Cd3 Hg1 S5 Zn1 (P1), gallium dopant on a cadmium site (GaCd) (site 1 of 3), 1 out of 9 by PET-MAD-S 1.6 (machine-learned potential) -> substitution energy E_sub 0.20 eV
Ba3Zn2Sn2 (C2/m), Y substituting for Ba (8-fold site), 1 in 12 by SevenNet-0 (machine-learned potential) -> substitution energy E_sub 0.22 eV
Sn3 Y5 (P63/mcm), antimony dopant on a tin site (SbSn), 1 out of 12 by BEEF-vdW (remark: doubtful: it includes the strain energy of another functional's geometry) -> substitution energy E_sub -0.59 eV
tiemannite (HgSe), thallium dopant on a mercury site (TlHg), 1 out of 16 by MS0 (remark: doubtful: it includes the strain energy of another functional's geometry) -> substitution energy E_sub 0.31 eV
Au1 Si1 Y1 (P31m), silver dopant on a gold site (AgAu), 1 out of 9 by DFT-PBEsol -> substitution energy E_sub 0.57 eV
Au6 Ca1 Ge2 (P4/mmm), palladium dopant on a gold site (PdAu) (12-fold site), 1 out of 24 by DFT-HSE06 (remark: doubtful) -> substitution energy E_sub -0.38 eV
ordered Ta0.5Nb0.5C (P-6m2), silicon dopant on a carbon site (SiC) (next to 3 Nb and 2 Ta), 1 out of 16 by DFT-r2SCAN (remark: doubtful) -> substitution energy E_sub 3.38 eV
Mo1 Nb1 S8 W2 (Pmm2), tantalum dopant on a tungsten site (TaW) (site 2 of 2), 1 out of 4 by DFT-PBEsol (remark: doubtful: it includes the strain energy of another functional's geometry) -> substitution energy E_sub -0.69 eV
N2 Se1 Th2 (P-3m1), sulfur dopant on a selenium site (SSe), 1 out of 6 by DFT-r2SCAN -> substitution energy E_sub -0.32 eV
Cl1 H1 Sc1 (R-3m), lutetium dopant on a scandium site (LuSc), 1 out of 8 by rev-vdW-DF2 (remark: doubtful: it includes the strain energy of another functional's geometry) -> substitution energy E_sub 0.09 eV
quaternary Heusler CrFeCoGa, molybdenum dopant on a chromium site (MoCr), 1 out of 8 by DFT-r2SCAN (remark: doubtful) -> substitution energy E_sub 0.04 eV
Cu3 Ga4 Ge1 Sr2 (P-4m2), tin dopant on a germanium site (SnGe), 1 out of 4 by DFT-r2SCAN -> substitution energy E_sub 0.05 eV
Ba2 Hf1 Nb1 O6 (I4/mmm), phosphorus dopant on an oxygen site (PO), 1 out of 18 by DFT-PBEsol -> substitution energy E_sub 6.12 eV
O2 Se1 (Pmc21), bismuth dopant on a selenium site (BiSe) (site 2 of 2), 1 out of 8 by rVV10 -> substitution energy E_sub -0.20 eV
delta-Al3Ni2 (P-3m1), Cu substituting for Al (6-fold site), 1 in 18 by DFT-PBEsol (remark: doubtful) -> substitution energy E_sub 1.54 eV
Cu3 La2 Pt1 (Fmmm), silver dopant on a platinum site (AgPt), 1 out of 6 by DFT-r2SCAN -> substitution energy E_sub 1.77 eV